Within PBEsol on HSE06 geometries, an interstitial Ir atom in monoclinic HfO2 (charge +2, spin 1/2, about Ci symmetry, nucleus: Hf with 7 O at 2.04 to 2.25 Å and 1 Ir at 2.58 Å, 2.58 Å from the atom with the most spin, mean of 2 alike) (remark: hardly checked against measurements for such a metal; the isotropic part lacks core polarization) is found to have a ¹⁷⁷Hf Fermi contact hyperfine interaction of -3.66 MHz and a dipolar ¹⁷⁷Hf hyperfine coupling constant T (A∥ = a_iso + 2T) of 0.55 MHz.